DFT results

rev-vdW-DF2 run on otherwise H-terminated Si(110), band of the Si-H stretch of SiH bonded to three Si (one mode per cell) at the reacting site after the step SiH2Cl2(g) → SiHCl2* + H* (at two bonded surface atoms (bare Ge and bare Ge)), 1.3 nm² surface cell (remark: not checked against measurements; the product may have lower forms) finished: infrared intensity (per cell, field normal to the surface) = 6.5 km/mol
GGA-PBEsol run on OH-terminated amorphous SiO₂ (4.1 OH nm⁻²), band of the Si-H stretch of SiH bonded to two Cl and O (one mode per cell) at the reacting site before the step O-SiHCl2* + H2O → O-SiHCl(OH)* + HCl (earlier: SiHCl3 binds at O-H and loses Cl as HCl), 1.5 nm² surface cell (remark: not checked against measurements; one small patch, and a learned potential made the glass) finished: infrared intensity (per cell, field normal to the surface) = 7.0 km/mol
GGA-PBEsol run on (NH₂ + H)/AlN(101̄0) at full coverage (one NH₂ atop each surface Al, one H atop each surface N), band of the Mo-Cl stretch of Cl bonded to Mo (one mode per cell) at the reacting site after the step N-H* + MoO2Cl2 → N-MoO2Cl* + HCl, 0.9 nm² surface cell (remark: not checked against measurements; the product may have lower forms; less sure, as it couples to atoms that were held; rough, from few k-points) finished: infrared intensity (per cell, summed over both in-plane directions) = 140 km/mol
GGA-PBEsol run on otherwise H-terminated Ge(110), band of the Ge-H stretch of GeH bonded to three Ge (one mode per cell) at the reacting site before the step SiH4(g) → SiH3* + H* (at two bonded surface atoms (bare Ge and bare Ge)), 1.4 nm² surface cell (remark: not checked against measurements) finished: infrared intensity (per cell, field normal to the surface) = 15 km/mol
r2SCAN+rVV10 run on β-Si3N4(0001) with 6.0 NH2 and 6.0 NH per nm², band of the antisymmetric Si-H stretch of SiH3 bonded to N (one mode per cell) at the reacting site after the step N-H* + SiH3(NiPr2) → N-SiH3* + HNiPr2, 1.5 nm² cell (remark: not checked against measurements; the product may have lower forms) finished: infrared intensity (per cell, field normal to the surface) = 0.5 km/mol
GGA-PBEsol run on hydroxylated m-HfO₂(1̄11) with 2.3 terminal and 2.3 bridging OH groups per nm², band of the O-H stretch of OH bonded to Hf (2 modes per cell) at the reacting site before the step Mo(CO)6 → Mo(CO)5* + CO, 1.3 nm² surface cell (remark: not checked against measurements; rough, from few k-points) finished: infrared intensity (per cell, summed over both in-plane directions) = 21 km/mol